Q: What does PET-OMat-S (machine-learned potential) give for LiNbO3 (C2/m)?
A: The relative energy vs. the R3c polymorph is 42.63 meV per atom.

Task: estimate the DFT (PBE) result for tetragonal TaLiO₃ (P4/mbm) (remark: doubtful: it includes the strain energy of another functional's geometry).
Answer: relative energy vs. the R3c polymorph 86.23 meV per atom

Task: estimate the DFT-LDA result for TiRuO3 (R-3) (remark: doubtful: it includes the strain energy of another functional's geometry).
Answer: relative energy vs. the R3c polymorph 154.1 meV per atom

Q: What does PET-OMat-S (machine-learned potential) give for cubic FeBiO₃?
A: The relative energy vs. the R3c polymorph is 216.3 meV per atom.

Task: estimate the SevenNet-0 (machine-learned potential) result for ilmenite-type ZnGeO₃.
Answer: relative energy vs. the R3c polymorph -72.26 meV per atom

Task: estimate the DFT (PBE) result for ScGaO3 (P63/mmc).
Answer: relative energy vs. the R3c polymorph -42.68 meV per atom